Calculated properties

With EV93, we obtain for the Nb_{Hf} defect (site 2 of 3) in Hf3S4Te2 [P3m1] (1 out of 12) a density of states within about 0.4 eV of the Fermi level of 0.279 states/eV per atom.

Calculations on the Hf_{Co} defect in full-Heusler MnCo2Si (1 out of 16) with DFT (r2SCAN) yield a density of states within about 0.4 eV of the Fermi level of 0.266 states/eV per atom, a spin polarisation near the Fermi level of 68.79 %, a net spin moment of the cell of 41 μB and a largest spin moment on one atom of 3.287 μB.

Calculations on the Mn_{Sb} defect in LaYSbTe [R3m] (1 out of 7) with DFT (r2SCAN) yield a density of states within about 0.4 eV of the Fermi level of 0.477 states/eV per atom.

Calculations on Zr4Ag [I4/mmm] with HSE03 yield a density of states within about 0.4 eV of the Fermi level of 0.876 states/eV per atom.

With DFT-PBEsol, we obtain for the neutral H_{i} defect in Ta4SiC2 [Cmcm] (supercell of 42 atoms) a density of states within about 0.4 eV of the Fermi level of 0.371 states/eV per atom.

Calculations on Ir6Cu6Al11Ga [Cm] (widely separated impurity pair) with hybrid DFT (HSE06) yield a density of states within about 0.4 eV of the Fermi level of 0.067 states/eV per atom.

Calculations on the neutral V_{Pt} defect in Pt2Pd5 [C2/m] (supercell of 28 atoms) with rev-vdW-DF2 yield a density of states within about 0.4 eV of the Fermi level of 1.647 states/eV per atom.

With hybrid DFT (HSE06), we obtain for the neutral V_{Ge} defect (site 2 of 10) in Ge10SiC [Cm] (supercell of 36 atoms) (remark: doubtful: the average over energy may be far from the value at the Fermi level itself, and can even change the other way) a density of states within about 0.4 eV of the Fermi level of 0.113 states/eV per atom.

With DFT-PBEsol, we obtain for the Ca_{Mg} defect in Ba2SrMg [P4/mmm] (1 out of 8) a density of states within about 0.4 eV of the Fermi level of 1.319 states/eV per atom.

Calculations on Al3TeSe3 [Pm] with SG4 yield a density of states within about 0.4 eV of the Fermi level of 0.195 states/eV per atom.

Calculations on rock-salt InSe with hybrid DFT (HSE06) yield a density of states within about 0.4 eV of the Fermi level of 0.398 states/eV per atom.

With r²SCAN+SOC, we obtain for the neutral Ir_{Ga} defect in Zr4IrGa [P4/mcc] (supercell of 24 atoms) a density of states within about 0.4 eV of the Fermi level of 1.134 states/eV per atom.

Calculations on HfTi3C4 [Cmce] with DFT (r2SCAN) yield a density of states within about 0.4 eV of the Fermi level of 0.226 states/eV per atom and an energy of mixing from TiC and HfC in the P63/mmc structure of 31.26 meV/atom.

Calculations on Ru15Rh [Amm2] with HISS yield a density of states within about 0.4 eV of the Fermi level of 0.635 states/eV per atom.

With DFT (LDA), we obtain for the Si_{Ge} defect (site 7 of 7) in SnGe7 [Imm2] (1 out of 28) a density of states within about 0.4 eV of the Fermi level of 0.090 states/eV per atom.

With DFT (r2SCAN), we obtain for the neutral V_{Ta} defect in TaNbW2C3 [R3m] (supercell of 28 atoms) a density of states within about 0.4 eV of the Fermi level of 0.366 states/eV per atom.

With r²SCAN+SOC, we obtain for the Y_{Yb} defect in YbPdCu4 [F-43m] (1 out of 4) (remark: doubtful: the average over energy may be far from the value at the Fermi level itself, and can even change the other way) a density of states within about 0.4 eV of the Fermi level of 1.481 states/eV per atom.

With r²SCAN+rVV10, we obtain for the Ta_{Mo} defect in V2MoAl [P42/mmc] (1 out of 8) a density of states within about 0.4 eV of the Fermi level of 1.141 states/eV per atom.

With WC, we obtain for A15 Nb3Ge (remark: doubtful: the average over energy may be far from the value at the Fermi level itself, and can even change the other way) a density of states within about 0.4 eV of the Fermi level of 1.138 states/eV per atom.

Calculations on Nb2PtNi [I4/mmm] with DFT (r2SCAN) yield a density of states within about 0.4 eV of the Fermi level of 0.704 states/eV per atom.

With DFT (LDA), we obtain for the neutral Ni_{Si} defect (site 7 of 8) in Ti6PtNiSi8 [Pm] (supercell of 32 atoms) a density of states within about 0.4 eV of the Fermi level of 0.628 states/eV per atom.

Calculations on the neutral V_{Pd} defect (site 2 of 5) in ZrPd14Au [P4/mmm] (supercell of 32 atoms) with mTASK yield a density of states within about 0.4 eV of the Fermi level of 1.043 states/eV per atom.

With r²SCAN+SOC, we obtain for the As_{Rh} defect in Cr3Si-type Nb3Rh (1 out of 8) a density of states within about 0.4 eV of the Fermi level of 0.800 states/eV per atom.

With DFT-PBEsol, we obtain for a neutral Ag interstitial in Ba2Ag4BiAs3 [P-4m2] (30-atom cell) a density of states within about 0.4 eV of the Fermi level of 0.228 states/eV per atom.

With DFT (r2SCAN), we obtain for W substituting for Ti in Zr2Ti3Ir [R-3m] (1 in 12) a density of states within about 0.4 eV of the Fermi level of 1.065 states/eV per atom.

With TASK, we obtain for CdIrRhAl [F-43m] (remark: doubtful) a density of states within about 0.4 eV of the Fermi level of 0.327 states/eV per atom.

Calculations on the Fe_{Pd} defect (site 1 of 3) in Pd3Ni [C2/m] (1 out of 24) with DFT (r2SCAN) yield a density of states within about 0.4 eV of the Fermi level of 1.006 states/eV per atom, a spin polarisation near the Fermi level of -52.07 %, a net spin moment of the cell of 18.77 μB and a largest spin moment on one atom of 3.438 μB.

With HSE12s, we obtain for A15 V3Ge a density of states within about 0.4 eV of the Fermi level of 0.892 states/eV per atom.

With DFT-PBEsol, we obtain for a neutral Rh vacancy (12-fold site) in Y3Rh9Sn3Si2 [P-62m] (34-atom cell) a density of states within about 0.4 eV of the Fermi level of 0.338 states/eV per atom.

With HISS, we obtain for the neutral Si_{Ni} defect (next to 5 Si and 3 V) in VNi2Si3 [R3m] (supercell of 24 atoms) a density of states within about 0.4 eV of the Fermi level of 0.291 states/eV per atom.

With DFT (r2SCAN), we obtain for TaMo3 [Immm] a density of states within about 0.4 eV of the Fermi level of 0.480 states/eV per atom, a shear modulus (Hill average) of 110.5 GPa, a Young's modulus (Hill average) of 289.8 GPa, a Poisson's ratio (Hill average) of 0.312, a longitudinal speed of sound in a polycrystal of 5.785 km/s and a transverse speed of sound in a polycrystal of 3.025 km/s.

Calculations on Hf4VS9Te [P3m1] with HSE06+D3(BJ) yield a density of states within about 0.4 eV of the Fermi level of 0.070 states/eV per atom, a spin polarisation near the Fermi level of 50.33 % and a largest spin moment on one atom of 1.726 μB.